First-principles data

DFT-r2SCAN run on tetragonal NbN (I4_1md) finished: lattice parameter a = 2.904 Å, cell length c = 10.31 Å, mass per unit volume = 8.168 g/cm3, mean distance to the closest neighbouring atom = 2.219 Å, mean separation ⟨d⟩ between niobium and its 6 closest neighbors = 2.234 Å [measured: NbN (fcc, Fm-3m): density 8.47 g/cm³]
AM05 run on thortveitite-type Y2Si2O7, Al_Si defect, 16.7% Al finished: theoretical largest energy gap near the Fermi level = 4.905 eV, theoretical energy of the lowest unoccupied state relative to the highest occupied state = 0.047 eV
DFT-PBE run on orthorhombic HgNa (Cmcm), (001) surface plane, 5.4 Å film finished: γ_surf = 0.24 J m⁻²
DFT (LDA) run on Zr12Co2AlInSb2 (P-6) (remark: doubtful: it includes the strain energy of another functional's geometry) finished: enthalpy of formation = -0.48 eV per atom
DFT-PBE run on rhombohedral MoTiC2 (R-3m), V_Ti^0 defect, 28-atom cell finished: N(E) within ~0.4 eV of EF = 0.330 states/eV per atom
r2SCAN+SOC run on TaC, film with its surfaces parallel to the (11-20) planes, about 11 Å thick, with P for the outermost C finished: work function φ = 4.39 eV
DFT-PBEsol run on monoclinic Ni5Pd (C2/m), (100) surface plane, 15.1 Å film finished: γ_surf = 2.46 J m⁻²
MACE-MPA-0 (machine-learned potential) run on monoclinic Cs4Si2As3P (Cm) finished: transverse wave speed cT in a polycrystalline solid = 1.449 km s⁻¹, Debye temperature (elastic) = 148.0 K
DFT-PBEsol run on hexagonal SnNaSb (P6_3mc), (10-10) surface plane, 14.9 Å film finished: γ_surf = 0.60 J m⁻²
rSCAN run on MgO (Fm-3m), (001) surface, 6.3 Å film (remark: doubtful: it includes the strain energy of another functional's geometry) finished: γ_surf = 1.11 J m⁻² [measured: surface energy 1.15 J/m² (single crystal, (001) face, 298 K, in air, cleavage)]
DFT-PBE run on monoclinic Cd4MgSTe4 (Cm), (010) surface plane, 9.1 Å film finished: theoretical band gap = 1.60 eV
RPBE+D3 run on KNaLi2Se2 (P4mm), under +1% of biaxial strain in the (001) plane finished: theoretical largest energy gap near the Fermi level = 2.323 eV, theoretical energy of the lowest unoccupied state relative to the highest occupied state = 2.323 eV
DFT-PBEsol run on zinc-blende ZnO finished: compression modulus = 145 GPa [measured: ZnO (zincite, P63mc): bulk modulus 142.6 GPa (single crystal, 298 K, adiabatic, constant electric field)]
SevenNet-0 (machine-learned potential) run on rhombohedral AlInO3 (R3) finished: V/N = 11.2 Å³/atom
DFT-PBEsol run on orthorhombic PdSi, (100) surface plane, 8.3 Å film finished: mean distance to the closest neighbouring atom = 2.401 Å, separation of the film's two opposite outermost atomic planes = 7.260 Å, shortest interatomic distance = 2.360 Å
DFT-r2SCAN run on PdAs2 (Pa-3), (001) surface, 8.9 Å film finished: N(E) within ~0.2 eV of EF = 0.380 states/eV per atom
DFT-PBE run on tetragonal CdTi (P4/nmm), (100) surface plane, 8.6 Å film finished: theoretical band gap = 0.00 eV
HSE06@PBE run on GaLuO3 (Cm), In substituting for Lu (4-fold site), 1 in 6 finished: theoretical largest energy gap near the Fermi level = 3.880 eV, theoretical energy of the lowest unoccupied state relative to the highest occupied state = 3.880 eV
DFT-PBEsol run on hexagonal Y2MgC2 (P-6m2), (11-20) surface plane, 5.6 Å film finished: work function φ = 3.28 eV
DFT-PBEsol run on WSe2, V_W^0 defect in a sheet, 36-atom cell (remark: doubtful: the moment doesn't fit the electron count, so bands are partly filled on this k-mesh) finished: total magnetization of the cell = 1.5 μ_B, largest local spin magnetic moment μ_spin = 0.066 μ_B
DFT (LDA) run on trigonal Al2GaNi2 (P3m1) finished: N(E) within ~0.2 eV of EF = 0.260 states/eV per atom, modulus of rigidity (Hill average) = 93.05 GPa, E_VRH = 233.2 GPa, c11 = 274.0 GPa, c12 = 104.8 GPa, c13 = 78.82 GPa
MACE-MPA-0 (machine-learned potential) run on Nb2CAs MAX phase, Bi_As defect, 1 in 8 finished: substitution energy = 1.93 eV
rSCAN run on Sn2S3Se (Pmc21), sheet, 1 layer finished: theoretical band gap = 1.37 eV
optB88-vdW run on Pt4S3Se5 (P3m1), Sb substituting for Pt (site 4 of 4), 1 in 12 (remark: doubtful: it includes the strain energy of another functional's geometry) finished: substitution energy = 0.85 eV